DFT results

Calculations on monoclinic Li3VO4·8H2O (Pc, no. 7) with r²SCAN+rVV10 yield a m_e* of 19.00 m0.
With r2SCAN meta-GGA, we obtain for orthorhombic Sc2Fe5C4 (Fmmm, no. 69) a density of states at the Fermi energy of 0.69 per eV per atom.
Calculations on Ca2Au3Zn5 (P-4m2) with r2SCAN meta-GGA yield a reflectance at 450 nm of 62 %, a reflectance at 550 nm of 76 %, a reflectance at 633 nm of 73 % and a reflectance at 650 nm of 71 %.
With r2SCAN meta-GGA, we obtain for tetragonal Ba2Cu2TeSeF2 (P4mm, no. 99) a bandgap pressure coefficient α_P of -17.8 meV/GPa, a calculated volume deformation potential of the band gap a_V of 0.98 eV, a calculated hydrostatic deformation potential of the lowest direct gap (dE/d ln V) of 0.98 eV and a bulk modulus B of 55.0 GPa.